DFT results

| compound | space group | system | experiment | method | remark | electron effective mass [electron masses] |
|---|---|---|---|---|---|---|
| In₂GaScO₆ | R3 | - | - | SCAN | - | 0.30 |
| SnTiHf₂O₈ | Immm | - | - | PBE | - | 0.76 |
| Ga₆InAlN₈ | Cm | - | - | PBEsol | - | 0.17 |
| TiSiO4 | C2 | - | - | r2SCAN | doubtful | 6.67 |
| LaKC₂O₆ | Pmn2₁ | - | - | PBE | - | 1.91 |
| MoWTe₄ | C2/m | - | - | rev-vdW-DF2 | doubtful | 0.47 |
| cubic perovskite CdCsBr₃ | - | - | - | rev-vdW-DF2 | - | 0.14 |
| SnHfSiGeO₈ | I-4m2 | - | - | PBEsol | - | 0.33 |
| Sr2CaMgC4O12 | Pm | - | - | r2SCAN | - | 1.83 |
| W₃S₅Se | Cm | 2D form, 2 layers | - | PBE+D3(BJ) | doubtful | 0.63 |
| Al₃P₂As | Imm2 | - | - | revPBE+D3(BJ) | doubtful | 0.32 |
| Li2SeS | P63mc | - | - | r2SCAN | - | 0.42 |
| Sc₄ZnMgO₈ | F-43m | - | - | PBEsol | - | 0.55 |
| SnGe₂SiO₈ | C2 | - | - | r2SCAN | - | 0.52 |
| Bi₃SbTe₆ | Cm | 2D form, 3 layers | - | rVV10 | - | 0.08 |
| InGaSe2 | R3m | - | - | r²SCAN+rVV10 | - | 0.11 |
| NbTaLiNaO₆ | R3 | - | - | PBE | doubtful | 3.04 |
| Rb₃CsH₄ | Pm-3m | - | - | r2SCAN | - | 0.49 |
| Bi₃AsAl₄O₁₂ | R3m | - | - | PBE | - | 0.41 |
| Zn₄MgS₅ | I-4 | - | - | PBE | - | 0.20 |
| Bi₂Te₃ | R-3m | - | electron mass = 0.58 m_e (tetradymite, density-of-states) | PBE+D3(BJ) | doubtful: the gap is so narrow that the bands may be inverted | 0.08 |
| half-Heusler ScPtSb | F-43m | - | - | PBEsol | - | 1.14 |
| Ni₄MgCaO₈ | I-4 | - | - | r2SCAN | - | 1.75 |
| Li₂NaSb | P6₃mc | - | - | WC | - | 0.34 |
| AlGaSeS₂ | Cm | - | - | PBEsol | - | 0.57 |
| HfZr2TiSO7 | C2 | - | - | WC | - | 0.86 |
| MgNa₄Te₂BrCl | I4mm | - | - | r2SCAN | - | 0.35 |
| MnCdCl₄ | C2/m | - | - | rev-vdW-DF2 | doubtful | 2.08 |
| BiAsSe2Te | R3m | sheet, 1 layer | - | PBE+D3(BJ) | - | 0.10 |
| GaInSSe | P3m1 | 2D form, 1 layer | - | PBE+D3 | - | 0.21 |
| Zr₂SrBaO₆ | I-42m | - | - | PBE | - | 0.67 |
| Al₃Ga₂InAs₂P₄ | Cm | - | - | PBEsol | - | 0.19 |